1. BiPtMg₃ (space group P2₁/m, no. 11): r²SCAN shear modulus 17.1 GPa, Young's modulus 46.0 GPa, Poisson ratio 0.34, density 6.99 g/cm³, hydrostatic bulk modulus 47.4 GPa, universal anisotropy index 1.5
2. Tl2PbHfS4 (space group C2/c): r2SCAN+rVV10 shear modulus 25.5 GPa, Young's modulus 65.2 GPa, Poisson ratio 0.28, density 7.59 g/cm³, hydrostatic bulk modulus 48.7 GPa, universal anisotropy index 1.1
3. Ir₂CoSc₃ (space group P-3m1, no. 164): r²SCAN shear modulus 74.0 GPa, Young's modulus 191 GPa, Poisson ratio 0.29, density 9.81 g/cm³, hydrostatic bulk modulus 151 GPa, universal anisotropy index 0.02
4. InAu₄Pd (space group C2/m, no. 12): r²SCAN shear modulus 23.1 GPa, Young's modulus 65.7 GPa, Poisson ratio 0.42, density 15.9 g/cm³, hydrostatic bulk modulus 141 GPa, universal anisotropy index 1.6
5. Au₃AgBa₂ (space group Fmmm, no. 69): r²SCAN shear modulus 18.3 GPa, Young's modulus 48.7 GPa, Poisson ratio 0.33, density 9.42 g/cm³, hydrostatic bulk modulus 43.7 GPa, universal anisotropy index 0.44
6. Al(OH)₂I·2H₂O (space group C2/c, no. 15): r2SCAN+rVV10 shear modulus 10.2 GPa, Young's modulus 26.7 GPa, Poisson ratio 0.31, density 2.63 g/cm³, hydrostatic bulk modulus 20.1 GPa, universal anisotropy index 3.4
7. C14H16CdN2O6 (space group P21/c): r2SCAN+rVV10 shear modulus 5.5 GPa, Young's modulus 14.9 GPa, Poisson ratio 0.37, density 1.92 g/cm³, hydrostatic bulk modulus 15.4 GPa, universal anisotropy index 2.7
8. Ba5Zn2(BO3)4F2 (space group C2/c): r²SCAN shear modulus 26.8 GPa, Young's modulus 71.2 GPa, Poisson ratio 0.33, density 5.00 g/cm³, hydrostatic bulk modulus 67.6 GPa, universal anisotropy index 0.54